## the reaction Ru(CH2CHCHCH2)(PhEt)* → Ru(CH2CHCHCH2)* + PhEt* on Ru(10-15) precovered with 1.2 PhEt per nm², 1.69 nm² cell, PhEt: ethylbenzene
rev-vdW-DF2 results
remark: the barrier may be too high, as the path starts above the reactants' lowest state; the saddle has no imaginary mode on a rigid slab
d(Ru–C) at the transition state for the bond being cleaved: 2.27 Å
net Bader charge of the adsorbate at the transition state: -0.65 e
zero-point energy contribution to the forward activation barrier: 0.06 eV